First-principles data

Ca4PdO6 in R-3c by r2SCAN => ε∞ (r2SCAN) 4.67
Zr3Rh4Ga8 in Fm-3m, (111) slab by r2SCAN => surface energy per unit area 1.53 J/m2
MgTa2O6 in Pbcn, (211) surface by r2SCAN => ionisation energy 6.93 eV
Co3O4 in Fd-3m, neutral O vacancy, O-rich by r2SCAN => ΔEf 4.25 eV
InGaN2 in I-42d by r2SCAN => elongation of the equilibrium morphology 1, flatness of the Wulff construction 1.01, largest {hkl} Wulff area fraction 66.2 %, area-averaged γ of the equilibrium crystal shape (ECS) 1.72 J/m2, sphericity of the Wulff shape 0.91
rhombohedral Sb by r2SCAN+rVV10 => magnetic moment 0.00 Bohr magnetons per atom
Dy5GeSe4 in I4/m by r2SCAN+rVV10 => rigidity modulus 50 GPa, Young's modulus 126 GPa
Sb4Te3Se3 in Cm by r2SCAN+rVV10 => rigidity modulus 20 GPa, Young's modulus 50 GPa